DFT results

Y₃RuAl₃Si₂ (P6̄2m, hexagonal), gap: HSE06 by Meep, on r²SCAN -> mask's difference in best focus between two pitches 10.0 nm, contrast of the mask's dense lines 92.6 %
LaNi₅In (P6₃/mmc, hexagonal), gap: HSE06 by an index that was given by hand (remark: with an index that was given by hand) -> mask's difference in best focus between two pitches 5.8 nm, thickness for an optical density of 3 at 193 nm 56 nm, contrast of the mask's dense lines 96.9 %, film's refractive index n at 193 nm 2.00, film's extinction coefficient k at 193 nm 1.90
Y₃ZrO (P4/mmm, tetragonal), gap: HSE06 by Meep, on r²SCAN -> mask's difference in best focus between two pitches 8.6 nm, contrast of the mask's dense lines 95.6 %
LiSb₄Se₇ (P3̄m1, trigonal), gap: HSE06 by Meep, on r²SCAN+rVV10 -> mask's difference in best focus between two pitches 15.5 nm, contrast of the mask's dense lines 93.2 %
Ni21Ga2B6 (Fm-3m), gap: HSE06 by an index that was given by hand (remark: with an index that was given by hand) -> mask's difference in best focus between two pitches 14.2 nm, thickness for an optical density of 3 at 193 nm 57 nm, contrast of the mask's dense lines 92.6 %, film's refractive index n at 193 nm 0.94, film's extinction coefficient k at 193 nm 2.00
NaIr2GaAs (P4/nmm), gap: HSE06 by an index that was given by hand (remark: with an index that was given by hand) -> mask's difference in best focus between two pitches 14.1 nm, thickness for an optical density of 3 at 193 nm 72 nm, contrast of the mask's dense lines 99.4 %, film's refractive index n at 193 nm 3.10
Zr2B (R-3m), gap: HSE06 by an index that was given by hand (remark: with an index that was given by hand) -> mask's difference in best focus between two pitches 12.4 nm, thickness for an optical density of 3 at 193 nm 55 nm, contrast of the mask's dense lines 93.3 %, film's refractive index n at 193 nm 1.12, film's extinction coefficient k at 193 nm 2.03
SrIr₂Si₂ (I4/mmm, tetragonal), gap: HSE06 by Meep, on r²SCAN -> mask's difference in best focus between two pitches 6.0 nm, contrast of the mask's dense lines 98.6 %
PtAu₇ (Fm3̄m, cubic), gap: HSE06 by an index that was given by hand (remark: with an index that was given by hand) -> mask's difference in best focus between two pitches 14.1 nm, thickness for an optical density of 3 at 193 nm 78 nm, contrast of the mask's dense lines 99.6 %, film's refractive index n at 193 nm 2.90, film's extinction coefficient k at 193 nm 1.30
Sc₃Co₄P₄ (Immm, orthorhombic), gap: HSE06 by Meep, on r²SCAN -> mask's difference in best focus between two pitches 5.9 nm, contrast of the mask's dense lines 96.6 %
MgTi₂O₄ (R3m, rhombohedral), gap: HSE06 by an index that was given by hand (remark: with an index that was given by hand) -> mask's difference in best focus between two pitches 17.5 nm, thickness for an optical density of 3 at 193 nm 214 nm, contrast of the mask's dense lines 99.7 %, film's refractive index n at 193 nm 3.03, film's extinction coefficient k at 193 nm 0.47
V₁₂Ge₃Sb (Pmmm, orthorhombic), gap: HSE06 by an index that was given by hand (remark: with an index that was given by hand) -> mask's difference in best focus between two pitches 13.4 nm, thickness for an optical density of 3 at 193 nm 53 nm, contrast of the mask's dense lines 92.2 %, film's refractive index n at 193 nm 1.01, film's extinction coefficient k at 193 nm 2.13
YAgIn2 (I4/mmm), gap: HSE06 by Meep, on r²SCAN -> mask's difference in best focus between two pitches 14.6 nm, contrast of the mask's dense lines 93.2 %
orthorhombic palladium monogermanide, gap: HSE06 by Meep, on r²SCAN -> mask's difference in best focus between two pitches 9.3 nm, contrast of the mask's dense lines 93.5 %
cubic NpPd₃, gap: HSE06 by Meep, on r²SCAN -> mask's difference in best focus between two pitches 12.7 nm, contrast of the mask's dense lines 91.6 %
Ta₃Ni₇ (P1̄, triclinic), gap: HSE06 by Meep, on r²SCAN+rVV10 -> mask's difference in best focus between two pitches 11.5 nm, contrast of the mask's dense lines 92.1 %
T′-samarium cuprate (I4/mmm, tetragonal), gap: own by Meep, on r²SCAN -> mask's difference in best focus between two pitches 14.9 nm, contrast of the mask's dense lines 99.8 %
Ti₄CrBi₂ (I4/mcm, tetragonal), gap: HSE06 by Meep, on r²SCAN+rVV10 -> mask's difference in best focus between two pitches 11.5 nm, contrast of the mask's dense lines 92.5 %
CuInTe2 (I-42d), gap: HSE06 by Meep, on r²SCAN+rVV10 with the gap of HSE06 -> mask's difference in best focus between two pitches 6.1 nm, contrast of the mask's dense lines 94.6 %
PrCoSb2 (P4/nmm), gap: HSE06 by Meep, on r²SCAN -> mask's difference in best focus between two pitches 8.9 nm, contrast of the mask's dense lines 93.3 %
InMoO₄ (Cmmm, orthorhombic), gap: own by Meep, on r²SCAN with the gap of ABINIT's r²SCAN -> mask's difference in best focus between two pitches 8.8 nm, contrast of the mask's dense lines 100 %
Ni₆BeSi (P4/mmm, tetragonal), gap: HSE06 by Meep, on r²SCAN -> mask's difference in best focus between two pitches 7.5 nm, contrast of the mask's dense lines 94.7 %
BiPtSe (P2₁3, cubic), gap: HSE06 by an index that was given by hand (remark: with an index that was given by hand) -> mask's difference in best focus between two pitches 12.4 nm, thickness for an optical density of 3 at 193 nm 55 nm, contrast of the mask's dense lines 92.7 %, film's refractive index n at 193 nm 1.10, film's extinction coefficient k at 193 nm 2.05
PrNi₂Sn₂ (I4/mmm, tetragonal), gap: HSE06 by Meep, on r²SCAN+rVV10 -> mask's difference in best focus between two pitches 8.8 nm, contrast of the mask's dense lines 92.4 %
La₂C (R3̄m, rhombohedral), gap: HSE06 by an index that was given by hand (remark: with an index that was given by hand) -> mask's difference in best focus between two pitches 8.0 nm, thickness for an optical density of 3 at 193 nm 97 nm, contrast of the mask's dense lines 97.6 %, film's refractive index n at 193 nm 1.33, film's extinction coefficient k at 193 nm 1.13
LaSc₄Te₆ (Cmcm, orthorhombic), gap: HSE06 by an index that was given by hand (remark: with an index that was given by hand) -> mask's difference in best focus between two pitches 11.0 nm, thickness for an optical density of 3 at 193 nm 56 nm, contrast of the mask's dense lines 93.3 %, film's refractive index n at 193 nm 1.23, film's extinction coefficient k at 193 nm 1.98
WRe3 (P-6m2), gap: HSE06 by an index that was given by hand (remark: with an index that was given by hand) -> mask's difference in best focus between two pitches 14.6 nm, thickness for an optical density of 3 at 193 nm 35 nm, contrast of the mask's dense lines 91.0 %, film's refractive index n at 193 nm 0.82, film's extinction coefficient k at 193 nm 3.14
Ni₆Si₂B (P6̄2m, hexagonal), gap: HSE06 by Meep, on r²SCAN -> mask's difference in best focus between two pitches 5.7 nm, contrast of the mask's dense lines 96.4 %
ZrTiN2 (R-3m), gap: HSE06 by an index that was given by hand (remark: with an index that was given by hand) -> mask's difference in best focus between two pitches 9.3 nm, thickness for an optical density of 3 at 193 nm 59 nm, contrast of the mask's dense lines 99.5 %, film's refractive index n at 193 nm 5.25, film's extinction coefficient k at 193 nm 1.56
CaNb₆Sn₆ (P6/mmm, hexagonal), gap: HSE06 by Meep, on r²SCAN+rVV10 -> mask's difference in best focus between two pitches 10.2 nm, contrast of the mask's dense lines 91.9 %
YHf₂Ru₃ (P4/mmm, tetragonal), gap: HSE06 by an index that was given by hand (remark: with an index that was given by hand) -> mask's difference in best focus between two pitches 13.5 nm, thickness for an optical density of 3 at 193 nm 60 nm, contrast of the mask's dense lines 93.3 %, film's refractive index n at 193 nm 1.01, film's extinction coefficient k at 193 nm 1.88
LaMn₂Si₂ (I4/mmm, tetragonal), gap: HSE06 by an index that was given by hand (remark: with an index that was given by hand) -> mask's difference in best focus between two pitches 14.2 nm, thickness for an optical density of 3 at 193 nm 53 nm, contrast of the mask's dense lines 92.2 %, film's refractive index n at 193 nm 0.93, film's extinction coefficient k at 193 nm 2.14